Crystal; Functional; Remark; Nearest-neighbor Cu distance at the saddle point of the minimum-barrier hop [angstrom]; Saddle-point height over the outermost atom of the clean surface, lowest-energy hopping path [angstrom]; Bader partial charge at the lowest-barrier hop's transition state [e]; Magnitude of the Hirshfeld atomic spin population N↑ − N↓ of the adatom at the easiest hop's saddle point [Bohr magnetons]
single W adatom on the Cu(111) surface alloy with 25 at.% Ag in the outermost layer; r2SCAN+rVV10; the added element's arrangement is assumed; 2.36; 1.63; 0.29; 3.90